DFT results

r2SCAN+rVV10 predicts that ZnO with dual cation substitution by Li (16.7%) and Sc (16.7%) in the layered-hexagonal (h-BN-type) phase, layers held planar (unstressed, disorder represented by a single Zn32Li8Sc8O48 quasirandom cell) has an effective coordination number of O of 4.5 and a mean bond length of O of 2.034 Å.
PBEsol on HSE06 geometries predicts that a pair made of a gallium monovacancy and an indium-on-gallium substitution in β-Ga2O3 [#12] (charge -2, spin 1/2, on the Ga site with 4 O at a mean 1.84 Å and the Ga site with 6 O at a mean 2.00 Å, about Cs symmetry, nucleus: Ga with 4 O at 1.83 to 1.87 Å, 3.23 Å from the atom with the most spin, mean of 2 alike) (remark: the isotropic part lacks core polarization) has an isotropic ⁶⁹Ga hyperfine coupling a of -4.95 MHz and an axial ⁶⁹Ga hyperfine coupling b (A∥ = a + 2b) of 0.39 MHz.
optB88-vdW//rev-vdW-DF2 predicts that the reaction Si2H6* → 2 SiH3* on Ru(0001) precovered with 2.5 acac per nm² (1.59 nm² cell, acac: acetylacetonate) (remark: not checked against measurements; an adsorbate has partly split; an adsorbed state may be short-lived; it may split as it lands) has a reaction energy (each species adsorbed separately) of -0.29 eV.
RPBE on r2SCAN+rVV10 geometries predicts that a w-Al0.67Sc0.33N(0001) capacitor (Pt(111) electrodes, shorted, V = 0) (8 cation planes thick, ordered alloy with zigzag chains of the rarer cation, fcc Pt strained to fit the film, single domain, with In in place of all the outermost cations at its top interface, polarized toward the top interface) (remark: the same calculation in HSE06 missed its lab check; a band edge is near the Fermi level in r2SCAN+rVV10, so carriers may spill into the film) has an electron barrier (interface that the polarization points away from) of 1.78 eV, an electron barrier (interface that the polarization points toward) of 3.01 eV, a hole barrier (interface that the polarization points away from) of 1.31 eV and a hole barrier (interface that the polarization points toward) of 0.08 eV.
harmonic transition-state theory on rev-vdW-DF2 gives dissociation of adsorbed HCl into adsorbed Cl and H on Si-terminated TaSi2(10-12) precovered with 9.2 Cl per nm² (in-plane cell area 1.53 nm²) (remark: this method missed its lab check on clean surfaces' barriers; the layer has a lower arrangement that the search missed; the surface itself rearranges; the layer rearranges into a higher form than its reference, and a lower one may exist; may include a further rebuilding of the surface; the layer is metastable) a log10 of the reaction probability per collision from the gas (300 °C, if the layer doesn't block it) of -11.6.
PBEsol on HSE06 geometries predicts that a pair made of an yttrium-on-hafnium substitution and a carbon-on-oxygen substitution in monoclinic HfO2 (charge 0, spin 1/2, on the O site with 3 Hf at a mean 2.08 Å, about C1 symmetry, nucleus: Y with 6 O at 2.16 to 2.35 Å and 1 C at 2.83 Å, part of the defect, 2.83 Å from the atom with the most spin) (remark: the isotropic part lacks core polarization) has an isotropic ⁸⁹Y hyperfine coupling a of 1.44 MHz and an axial ⁸⁹Y hyperfine coupling b (A∥ = a + 2b) of -0.20 MHz.
r2SCAN+rVV10 gives Mg_5 on H-terminated Si(100)-(2×1), one H per dimer atom (not reacted with the substrate) (remark: this method missed its lab check; a lower flat form between the capping groups may have been missed; a larger cell may hold a lower, longer shape; rests on an intact structure that is metastable against reacting with the surface; the flat form isn't level) an energy of the heaped or upright form less the flat-lying form of -0.51 eV.
HSE06 on r2SCAN geometries gives the recoil ejection of SiH from the surface of 4H-SiC(0001) (H-covered, one H atop each uppermost Si) (kick 50° from the outward normal at a random open azimuth to the group SiH as a whole, which has 3 Si-C bonds to the surface and whose Si lies 1.49 Å below the highest atom, 0.98 nm² cell at 0 K) (remark: not checked against measurements) a frozen-atom removal energy (to take neutral SiH far away with every atom frozen) of 10.54 eV.